{"formula": "Si (silicon)", "sg": "Fd-3m, #227", "case": "Be on Si's site at the 90° Shockley partial, Burgers vector 1/6⟨112⟩, line along ⟨110⟩, glide plane (111), core structure: glide set, with the single-period reconstruction, one defect per 15.4 Å of line", "xc": "r²SCAN", "remark": "not checked against measurements", "core-site defect level (0/-1) above bulk E_v [eV]": 0.44, "ε(0/-1) − E_VBM in the bulk [eV]": 0.10, "ε(-1/-2) − E_VBM in the bulk [eV]": 0.29}
{"formula": "SiC (silicon carbide)", "sg": "P63mc, #186", "case": "B on Si's site at the C core of the Frank partial of vacancy type, 4H polytype, b = 1/4[0001], ξ along ⟨11-20⟩, faulted (0001) plane, lowest-energy core among those searched, 12.3 Å line length per defect", "xc": "r²SCAN", "remark": "not checked against measurements", "core-site defect level (+1/0) above bulk E_v [eV]": 1.12, "ε(0/-1) − E_VBM in the bulk [eV]": 0.11}
{"formula": "AlN (aluminum nitride)", "sg": "P63mc, #186", "case": "interstitial Ni at the threading screw (c-type) dislocation, b = [0001], line direction [0001], lowest-energy core found, one defect every 10.0 Å along the line", "xc": "HSE06 on r2SCAN geometries", "remark": "not checked against measurements", "ε(0/-2) − E_VBM in the bulk [eV]": 5.52}
{"formula": "InP (indium(III) phosphide)", "sg": "F-43m, #216", "case": "Mn on In's site at the P core of the perfect 60° dislocation, Burgers vector 1/2⟨110⟩, line along ⟨110⟩, glide plane (111), core structure: glide set, with a 5/7 ring and a single period, one defect per 16.7 Å of line", "xc": "HSE06 on r2SCAN geometries", "remark": "not checked against measurements; includes the potential of a charged line, which depends on the cell", "core-site defect level (+2/0) above bulk E_v [eV]": 0.86, "core-site defect level (0/-1) above bulk E_v [eV]": 1.00}